Computed values

LaInOSe2 in P4/nmm, no. 129 was studied in MACE-MPA-0 (machine-learned potential), where its formation energy equals -1.9 eV atom⁻¹.
Within PET-MAD-S 1.6 (machine-learned potential), Nb2Sn3 in Cmce, no. 64 is found to have a formation energy of -0.1 eV atom⁻¹.
Within SOGGA11, VCr2Co5 in I4/mmm, no. 139 (remark: doubtful: it includes the strain energy of another functional's geometry) is found to have a formation energy of 0.1 eV atom⁻¹.
Within r2SCAN+rVV10, FeNiB in Ima2, no. 46 (remark: doubtful: it includes the strain energy of another functional's geometry) is found to have a formation energy of -0.2 eV atom⁻¹.
Ag4Zn in C2/m, no. 12 was studied in AM05, where its formation energy equals 0.0 eV atom⁻¹.
Within DFT-PBEsol, chromium dinitride (CrN2) in P-6m2, no. 187 is found to have a formation energy of -0.5 eV atom⁻¹.
Within BEEF-vdW, SrCuBiSe3 in P2_1/m, no. 11 (remark: doubtful: it includes the strain energy of another functional's geometry) is found to have a formation energy of -0.9 eV atom⁻¹.
Within DFT (r2SCAN), Mg3ZnPt6Si2 in R3m, no. 160 is found to have a formation energy of -0.8 eV atom⁻¹.
GeSi3C3Sn in Amm2, no. 38 was studied in DFT (r2SCAN), where its formation energy equals 0.2 eV atom⁻¹.
Within hybrid DFT (HSE06), Ti2Pt3Cu3 in R32, no. 155 (remark: doubtful: it includes the strain energy of another functional's geometry) is found to have a formation energy of -0.7 eV atom⁻¹.
Within MACE-MPA-0 (machine-learned potential), MnPtSe3S in Pm (remark: doubtful: it includes the strain energy of another functional's geometry) is found to have a formation energy of -0.4 eV atom⁻¹.
BaMgAg in Pnma, no. 62 was studied in r2SCAN+SOC (remark: doubtful: it includes the strain energy of another functional's geometry), where its formation energy equals -0.2 eV atom⁻¹.
Within hybrid DFT (HSE06), CaAuIn in Pnma (remark: doubtful: it includes the strain energy of another functional's geometry) is found to have a formation energy of -0.7 eV atom⁻¹.
Zn3SSeTe in Imm2, no. 44 was studied in PET-OMAD-S (machine-learned potential), where its formation energy equals -0.6 eV atom⁻¹.
CoCrAs2 in Pmn21 was studied in hybrid DFT (HSE06) (remark: doubtful: it includes the strain energy of another functional's geometry), where its formation energy equals -0.2 eV atom⁻¹.
Hf5ZrC3N3 in Amm2, no. 38 was studied in rMS-RPBEl (remark: doubtful: it includes the strain energy of another functional's geometry), where its formation energy equals -1.4 eV atom⁻¹.
Zn2CdHgTe4 in I-42m, no. 121 was studied in PBEsol+D3 (remark: doubtful: it includes the strain energy of another functional's geometry), where its formation energy equals -0.2 eV atom⁻¹.
Within PET-OMAD-S (machine-learned potential), Pd8GaTe2 in P-1, no. 2 is found to have a formation energy of -0.4 eV atom⁻¹.
NiCo in P2/m, no. 10 was studied in DFT (r2SCAN), where its formation energy equals 0.0 eV atom⁻¹.
Within DFT (r2SCAN), TiV3O8 in Immm, no. 71 is found to have a formation energy of -2.8 eV atom⁻¹.
Within hybrid DFT (HSE06), Ag4TeSe5 in I4/m (remark: doubtful: it includes the strain energy of another functional's geometry) is found to have a formation energy of 0.0 eV atom⁻¹.
Within DFT (r2SCAN), MgY6Ru5 in Immm, no. 71 is found to have a formation energy of -0.3 eV atom⁻¹.
Fe6In2SnPb3 in Imm2, no. 44 was studied in hybrid DFT (HSE06) (remark: not the ground state), where its formation energy equals 0.1 eV atom⁻¹.
Within hybrid DFT (HSE06), AlHfNbO6 in P42nm is found to have a formation energy of -3.1 eV atom⁻¹.